SCAN predicts that MgSiN$_2$ (space group R3m) ((0001) in-plane biaxial strain of +3%) has a volume of 11 Å3/atom.
PBE predicts that SmNaS$_2$ (space group P4/mmm) ((001) plane strained biaxially by -2.4%, remaining dimensions unchanged) has an average nearest-neighbour interatomic distance of 2.792 Å, a distance from sodium to the closest atom in its first coordination shell of 2.792 Å and a longest Na bond length in the first coordination shell of 2.824 Å.
r2SCAN predicts that ordered Sn$_{0.25}$Si$_{0.25}$Ge$_{0.5}$ (space group I$\bar{4}$2d) (uniaxial [001] strain of +2%) has a calculated band gap of 0.6 eV.
GFN1-xTB (tight binding) predicts that ordered MoS$_{1.75}$Se$_{0.25}$ (space group Cm) (remark: doubtful: it relaxed to a cell whose proportions differ from the given one's by over 8%) has a volume of 18 Å3/atom.
vdW-DF2 predicts that matlockite (PbFCl) (remark: without LO-TO splitting) has a maximum zone-center phonon frequency (no LO-TO splitting) of 274 1/cm.
r2SCAN predicts that Sn$_3$SiGe$_2$ (space group Imm2) ((001) plane strained biaxially by +2%, remaining dimensions unchanged) has a strain energy per atom of 8.629 meV per atom and a ⟨σ$_∥$⟩ (tension positive) of 2.358 GPa.
PBE gives Ga$_6$PAs$_5$ (space group Cm) ((001) in-plane biaxial strain of -2.25%) a longest Ga bond length in the first coordination shell of 2.486 Å and a perpendicular strain ε$_⊥$ along the (001) normal of 0.970 %.
rSCAN predicts that SnRb$_4$S$_4$ (space group P$\bar{4}$3m) (lattice fixed to that of Cs$_4$SnS$_4$) has a calculated minimum direct band gap of 2.133 eV.
MACE-MPA-0 (machine-learned potential) gives Al$_4$Ga$_3$YN$_8$ (space group Cm) a volume of 12 Å3/atom.
HSE06 gives a 2D sheet of MoWS$_2$Se$_2$ (+1.6% in-plane biaxial strain) a CBM depth below vacuum of 3.9 eV.
SevenNet-0 (machine-learned potential) predicts that MgHg2S2Se (space group P3m1) has a second-order elastic constant C$_{44}$ of 7.60 GPa.
PBE predicts that NbYSi$_4$ (space group I4/mmm) has an electronic density of states near the Fermi level (within about 0.2 eV) of 0.598 states/eV per atom.
LDA gives SnGeSi$_4$ (space group C222$_1$) a hole conductivity effective mass (directional harmonic mean) of 0.155 m_e.
LDA predicts that In$_2$ZnS$_2$Se$_2$ (space group Cmm2) has a hole conductivity effective mass (directional harmonic mean) of 0.289 m_e, a polycrystalline shear modulus in the Voigt-Reuss-Hill approximation of 22.92 GPa, a Hill-averaged Young's modulus of 58.92 GPa, a ν (Hill average) of 0.285 and a polycrystalline P-wave velocity of 3.873 km/s.
GLLB-SC gives BaFCl (space group P4/nmm) ((100) in-plane biaxial strain of -0.5%) an electron effective mass of 0.55 m_e.
MACE-MPA-0 (machine-learned potential) gives Ag$_3$Cu$_2$Au$_3$ (space group P$\bar{4}$m2) ((001) in-plane biaxial strain of +3%) a volume of 17 Å3/atom.